Simulation summary

We ran SevenNet-l3i5 (machine-learned potential) on MoTa2CN2 (space group No. 40) and found that its lowest zone-center optical phonon frequency (negative if imaginary) is 76.92 1/cm.